At the PBEsol level, the point defect O(i)^0 in Hf10In3Sb3 (hafnium indium antimonide) in P-62m (32-atom cell) shows a DOS near EF (about ±0.4 eV) of 0.588 states/eV per atom.
At the LDA level, WTaS3Se in Pm (remark: doubtful: it includes the strain energy of another functional's geometry) shows an E_form of -1.03 eV per atom.
At the HSE06 level, BaTa2S6 (barium tantalum sulfide) in C2/m shows a cell volume per atom of 27.0 Å3/atom.
According to r²SCAN, the point defect v(As)^0 (next to 4 Al) in Al5InN4As2 in R3 (48-atom cell) has an average displacement of first-nearest-neighbor atoms away from the defect site of -0.010 Å and a greatest distance moved by any host atom of 0.963 Å.
At the mBEEF level, the point defect v(Y)^0 (4-fold site) in intermetallic Y3Al2 in P4/mbm (30-atom cell, Al-rich) (remark: doubtful: it includes the strain energy of another functional's geometry) shows a defect formation enthalpy ΔHf of 1.54 eV.
According to r²SCAN, the (10-11) facet of intermetallic Ca5Pb3 in P6_3/mcm (7.8 Å film) has an E_surf of 0.70 J/m^2.
At the r²SCAN level, the (100) facet of HgAg2GeSe4 in I-42m (8.8 Å film) shows an ionisation energy of 5.83 eV.
At the r²SCAN+rVV10 level, the (100) facet of intermetallic NbNi2Al5 in I4/mmm (5.9 Å film) shows a DOS near EF (about ±0.2 eV) of 0.400 states/eV per atom.
According to r²SCAN+D3(BJ), Sb substituting for S in AgCuHgSiS4 in I-4 (1 in 16) (remark: doubtful: it includes the strain energy of another functional's geometry) has an energy of substitution of 2.07 eV.
At the r²SCAN level, the (111) surface of Ti6Sn2O in Fm-3m (14.3 Å film) shows an E_surf of 1.66 J/m^2.
According to LDA, ZrNbO4 (zirconium niobium oxide) in C2/m has a computed band gap Eg of 0.00 eV.
At the r²SCAN level, the point defect Sn(Ge) in Pd7Ge (palladium germanide) in Fm-3m (1 in 4) shows a DOS near EF (about ±0.4 eV) of 1.089 states/eV per atom.
At the r²SCAN level, the point defect Ga(Cd) in Pt3CdO6 (platinum cadmium oxide) in Cmmm (1 in 4) (remark: doubtful: the moment doesn't fit the electron count, so bands are partly filled on this k-mesh) shows a total magnetization of the cell of 0.882 μB and a largest local magnetic moment (spin contribution) of 0.066 μB.
At the HSE06 level, the (100) facet of GaIn4NAs4 in I-4 (13.6 Å film) shows an electron affinity χ of 4.07 eV.
At the r²SCAN level, SnGe2Si3C2 in Pm shows a D_calc of 4.426 g/cm^3, a ⟨dNN⟩ of 2.010 Å, a unit-cell edge length a of 6.154 Å, a lattice constant b of 3.508 Å, a unit cell dimension c of 6.471 Å and a conventional-cell β of 91.53 deg.
According to r²SCAN, ordered ZnS0.6Se0.4 in Imm2 has a unit-cell edge length a of 3.889 Å, a lattice constant b of 19.44 Å, a unit cell dimension c of 5.492 Å, a D_calc of 4.647 g/cm^3, a ⟨dNN⟩ of 2.356 Å and a shortest interatomic distance of 2.335 Å.
At the HSE06 level, Se substituting for P (site 2 of 4) in In7AlP4As4 in Cm (1 in 12) shows a computed widest band gap in the vicinity of the Fermi level of 0.550 eV and a computed energy separation between the highest filled and lowest empty states of 0.000 eV.
According to r²SCAN, the point defect v(Ni)^0 (next to 10 Ni and 2 Sb) in Ni8Sb (nickel antimonide) in I4/mmm (27-atom cell) has an average displacement of first-nearest-neighbor atoms away from the defect site of -0.022 Å and a greatest distance moved by any host atom of 0.099 Å.
According to SOGGA, a neutral Se interstitial in Cd3Se2Te in I-4m2 (30-atom cell, from the pure elements) (remark: doubtful: it includes the strain energy of another functional's geometry) has a defect formation enthalpy ΔHf of 0.86 eV.
According to LDA, the (001) facet of intermetallic TiPd2 in I4/mmm (17.2 Å film) has a DOS near EF (about ±0.2 eV) of 0.876 states/eV per atom.
At the HSE06 level, the point defect Rh(Zr)^0 in intermetallic Zr4RhGa in I422 (24-atom cell, from the pure elements) (remark: doubtful: it includes the strain energy of another functional's geometry) shows a defect formation enthalpy ΔHf of -0.36 eV.
According to r²SCAN, the point defect He(i)^0 in intermetallic LaZr8 in I4/mmm (27-atom cell, Zr-rich) has a defect formation enthalpy ΔHf of 2.37 eV.
According to r²SCAN, V2MoSi (vanadium molybdenum silicide) in Ama2 has a DOS near EF (about ±0.2 eV) of 0.698 states/eV per atom.
According to BEEF-vdW, In substituting for Sn in ZnSnF6 in R-3 (1 in 4) has a total magnetization of the cell of 1 μB and a largest local magnetic moment (spin contribution) of 0.083 μB.